{"formula": "ordered Hf₀.₂₅Zr₀.₂₅Ti₀.₅O₂", "sg": "Cmm2", "case": "-0.5% uniaxial strain along [100]", "xc": "r2SCAN", "hole mass (harmonic mean over directions) [m_e]": 2.283, "energy relative to the unstrained cell [meV/atom]": 0.363, "uniaxial stress, positive in tension [GPa]": -2.033}
{"formula": "ZrMoN2", "sg": "P-6m2", "case": "at 10 GPa", "xc": "PBEsol", "volume [Å³ per atom]": 10.4}
{"formula": "Y3In2Al3N8", "sg": "Cm", "xc": "PBEsol", "formation energy [eV per atom]": -1.00}
{"formula": "LaCo₂B₂", "sg": "I4/mmm", "xc": "PBEsol", "density of states at the Fermi level [states/eV per atom]": 0.447}
{"formula": "ordered Si₀.₅Ge₀.₂₅Sn₀.₂₅", "sg": "P4̄m2", "case": "-2% uniaxial strain along [001]", "xc": "LDA", "remark": "without LO-TO splitting", "highest zone-center phonon [cm⁻¹]": 377}
{"formula": "ordered LiTa₀.₅Nb₀.₅O₃", "sg": "Amm2", "xc": "HSE06@PBE", "calculated smallest direct gap [eV]": 5.500}
{"formula": "NiVTe₄", "sg": "P2₁/m", "case": "-2.4% uniaxial strain along [010]", "xc": "PBEsol", "longest distance from Te to its first shell of neighbours [Å]": 2.727, "mean transverse strain [%]": 0.875}
{"formula": "Ti₂NbVO₈", "sg": "Cmm2", "xc": "rev-vdW-DF2", "largest spin moment on one atom [μB]": 1.489}
{"formula": "ordered MgSn₀.₅Si₀.₅O₃", "sg": "R3", "case": "-1.5% uniaxial strain along [0001]", "xc": "LDA", "remark": "doubtful", "hole mass (harmonic mean over directions) [m_e]": 2.268}
{"formula": "Ba2HfS4", "sg": "I4/mmm", "case": "+0.75% biaxial strain in the (100) plane", "xc": "PBE", "calculated smallest direct gap [eV]": 1.057}
{"formula": "SnHfO₄", "sg": "Cmmm", "xc": "PBEsol", "shear modulus (Hill average) [GPa]": 97.03, "Young's modulus (Hill average) [GPa]": 252.0, "Poisson's ratio (Hill average)": 0.299, "longitudinal speed of sound in a polycrystal [km/s]": 6.451, "transverse speed of sound in a polycrystal [km/s]": 3.456}
{"formula": "Si₃C", "sg": "P3m1", "case": "+1.6% biaxial strain in the (0001) plane", "xc": "Tersoff (force field)", "energy relative to the unstrained cell [meV/atom]": 0.509, "mean in-plane stress, positive in tension [GPa]": 1.165}
{"formula": "B2 TiZn", "sg": "Pm3̄m", "case": "-1.6% biaxial strain in the (001) plane", "xc": "WC", "volume [Å³ per atom]": 14.7}
{"formula": "wurtzite CdSe", "sg": "P63mc", "xc": "Stillinger-Weber (force field)", "shear modulus (Hill average) [GPa]": 31.29, "Young's modulus (Hill average) [GPa]": 78.57, "energy relative to the zinc blende structure [meV/atom]": 0.00, "measured": "shear modulus = 15 GPa (polycrystal, 298 K), Young's modulus = 42 GPa"}
{"formula": "FeCoNi₂B₄", "sg": "Pmm2", "xc": "PBEsol", "remark": "doubtful: it includes the strain energy of another functional's geometry", "formation energy [eV per atom]": -0.36}
{"formula": "PbSi₃C₃Sn", "sg": "P3m1", "xc": "SevenNet-l3i5 (machine-learned potential)", "remark": "doubtful: it relaxed to a cell whose proportions differ from the given one's by over 8%", "elastic constant C44 [GPa]": 23.00}
{"formula": "ordered Mg₀.₇₅Zn₀.₂₅S", "sg": "P3m1", "xc": "r2SCAN", "lattice constant a [Å]": 3.952, "lattice constant c [Å]": 12.90, "density [g/cm³]": 2.536, "mean distance to the nearest neighbour [Å]": 2.402}
{"formula": "SrGaAl₂Si", "sg": "P3̄m1", "xc": "PBEsol+D3(BJ)", "volume [Å³ per atom]": 22.1}
{"formula": "Mn₂CoNi", "sg": "Pmmm", "case": "-1.2% biaxial strain in the (010) plane", "xc": "MEAM (force field)", "volume [Å³ per atom]": 11.4}
{"formula": "zinc-blende GaSb", "sg": "F-43m", "xc": "PBEsol+D3", "volume [Å³ per atom]": 28.1}
{"formula": "ordered AlSe₀.₅S₀.₅", "sg": "P6̄m2", "xc": "HSE06@PBE", "calculated band gap [eV]": 1.94}
{"formula": "ordered PdSe₁.₅S₀.₅", "sg": "P2₁", "case": "+1% biaxial strain in the (001) plane", "xc": "rev-vdW-DF2", "density of states within about 0.4 eV of the Fermi level [states/eV per atom]": 0.277, "energy relative to the unstrained cell [meV/atom]": 1.408, "mean in-plane stress, positive in tension [GPa]": 1.147}
{"formula": "Ni₆As₂P", "sg": "P6̄", "case": "+2.25% biaxial strain in the (0001) plane", "xc": "r2SCAN+rVV10", "volume [Å³ per atom]": 11.9}
{"formula": "TiWO4", "sg": "Cmmm", "case": "-2.4% biaxial strain in the (001) plane", "xc": "revPBE", "density of states within about 0.2 eV of the Fermi level [states/eV per atom]": 0.660}